First-principles data

- the gas-phase ligand exchange NbI5 + SiH2Cl2 → NbHI4 + SiHCl2I: ωB97X-D3(BJ) molar activation entropy from infinitely separated reactants along the singlet reaction path at 1 bar and 298 K -187.7 J/(mol K), zero-point vibrational energy contribution to the enthalpy of activation from separated reactants along the singlet path 2.6 kJ mol⁻¹
- non-crystalline In-Zn oxide of metal composition In:Zn = 1:3, O atom (bonded to 2 In and 2 Zn; 3.39 Å from the defect) at an O vacancy with one H 3.5 Å away (charge -1; as H on metal; the missing O was bonded to 1 In and 3 Zn; the metals nearest to the vacant site are Zn at 1.5 Å, Zn at 2.0 Å, Zn at 2.1 Å, In at 2.1 Å and In at 3.5 Å): LAK on r²SCAN geometries (remark: such values missed their lab check; a learned potential made the glass; it may ionize in a larger cell; metals trap two of the electrons, and in HSE06 such forms are almost never as stable as charge +1) C_Q (e²qQ/h) of ¹⁷O -2.20 MHz
- non-crystalline SiO$_2$ carrying 4.1 OH per nm² of surface, Cl atom (in Cl3Mo; bonded to Mo; accepting an H bond from O; one of 3 alike) of the adsorbed product of the step O-H* + O-MoCl4* → (O)2MoCl3* + HCl (earlier: MoCl5 binds at O-H and loses Cl as HCl), adsorbate coverage of 0.69 per nm²: PBEsol ΔSCF on r²SCAN+rVV10 geometries (remark: not checked against measurements; one small patch, and a learned potential made the glass; the surface is metastable, as it has a lower form; the product may have lower forms) Cl 2p3/2 XPS chemical shift referenced to the Cl atom bonded to H in the free HCl molecule -2.51 eV
- pristine Ag(111), ordered monolayer of the carboxylic acid C13H10O2 (R-COOH → RCOO* + ½ H2, R = biphenyl-4-yl), areal density 3.47 nm⁻², 1-molecule supercell: rev-vdW-DF2 (remark: this kind of calculation missed its lab check) film thickness from the topmost atom of the uncoated substrate to the topmost atom of the monolayer, ignoring hydrogen 8.9 angstrom